DFT results

1. amorphous Al2O3 on an amorphous InGaZnO4 substrate, In atom (bonded to 4 O at 2.11 to 2.21 Å; 2.6 Å from the defect's centre; 0.4 Å into the amorphous Al2O3 from the interface) at an O vacancy with added 2 F (charge 0; 2.3 Å into the amorphous Al2O3 from the interface) in a stack: HSE06 ΔSCF (remark: atoms' shifts narrowly missed their lab check; one small model of the interface; the band offset between the layers probably has the wrong sign) core-level In 3d binding-energy shift (relative to the mean line inside the amorphous InGaZnO4 without the defect) 0.65 eV